Compound & Symmetry & Theory & Shear modulus [GPa] & Tensile modulus [GPa] \\
\hline
La3Pd4Zn7 & C2/m, monoclinic & DFT-r2SCAN & 22 & 62 \\
lanthanum monotelluride & P63/mmc, hexagonal & r²SCAN+rVV10 & 26 & 68 \\
Zr5In4Al & P4/m, tetragonal & DFT-r2SCAN & 56 & 142 \\
TiSi2O6 & C2/c, monoclinic & DFT-r2SCAN & 72 & 178 \\
WPd12 & Im-3, cubic & DFT-r2SCAN & 52 & 142 \\
Ag3Te2 & P-421m, tetragonal & r²SCAN+rVV10 & 9 & 26 \\
Zn3Te2Se & Imm2 & r²SCAN+rVV10 & 27 & 69 \\
lithium niobite & P63/mmc, hexagonal & DFT-r2SCAN & 111 & 272 \\
InS & P63/mmc & r²SCAN+rVV10 & 17 & 44 \\
Ti4GeN3 & P63/mmc, hexagonal & DFT-r2SCAN & 141 & 350 \\
Co2GeAs & P21/c, monoclinic & DFT-PBEsol & 101 & 255 \\
Y2Tc3Os & P63/mmc, hexagonal & DFT-r2SCAN & 31 & 89 \\
Zr6PdZn & I4/mmm, tetragonal & DFT-r2SCAN & 44 & 117 \\
Cd2ZnS3 & Cc, monoclinic & r²SCAN+rVV10 & 21 & 57 \\
CaSc2S4 & Pnma, orthorhombic & r²SCAN+rVV10 & 42 & 107 \\
Bi4As2Se3 & P-3m1 & DFT-r2SCAN & 16 & 42 \\
TiNb3C4 & Cmmm & DFT-r2SCAN & 213 & 517 \\
BiSbS3 & Pnma, orthorhombic & r²SCAN+rVV10 & 19 & 49 \\
indium monoiodide & Cmcm, orthorhombic & r²SCAN+rVV10 & 11 & 27 \\
dibismuth tetroxide & C2/c, monoclinic & r²SCAN+rVV10 & 52 & 132 \\
MnVO4 & Imma, orthorhombic & DFT-r2SCAN & 76 & 189 \\
Hg3ZnS4 & P-43m, cubic & r²SCAN+rVV10 & 17 & 46 \\
FeGa & R-3m, rhombohedral & DFT-r2SCAN & 53 & 140 \\
NiNb2Te2O10 & P-1, triclinic & r²SCAN+U & 55 & 131 \\
Hf4GaGe & P4/mcc, tetragonal & DFT-r2SCAN & 88 & 216 \\
Ge2SiAs3 & C2/m, monoclinic & r²SCAN+D4 & 23 & 55 \\
Y4MnSe7 & Cm, monoclinic & DFT-r2SCAN & 30 & 79 \\
murdochite-type Ni6MnO8 & - & DFT-r2SCAN & 91 & 235 \\
MgZn4O5 & Cmc21, orthorhombic & DFT-r2SCAN & 44 & 119 \\
Cu3Mg2SbO6 & R-3c, rhombohedral & DFT-r2SCAN & 55 & 144 \\
ZnCN2 & I-42d & DFT-r2SCAN & 24 & 65 \\
Bi2FeO6 & P-1, triclinic & DFT-r2SCAN & 26 & 66 \\